Calculated properties

r2SCAN+rVV10 gives the band of the scissor of PH2 bonded to Si (one mode per cell) at the reacting site after the step PH3(g) → PH2* + H* (at two bonded surface atoms (bare Si and bare Si)) on H/Si(110) (H-capped everywhere but the reacting site) (slab model with a cell area of 1.3 nm²) (remark: not checked against measurements; this method's intensities are noisy on Si and Ge, and weak ones by twofold or more; the product may have lower forms) an out-of-plane IR intensity per cell of 1.4 km/mol. rev-vdW-DF2 predicts that the band of the antisymmetric deformation of CH3 bonded to N (mixed with the antisymmetric deformation of CH3 bonded to C; scissor of CH2 bonded to C and N; 7 modes per cell) at the reacting site after the step O-H* + Hf(NEtMe)4 → O-Hf(NEtMe)3* + HNEtMe on α-cristobalite SiO2(101) surface with 4.9 single silanol groups per nm² (slab model with a cell area of 1.6 nm²) (remark: not checked against measurements; the product may have lower forms) has an out-of-plane IR intensity per cell of 8.0 km/mol.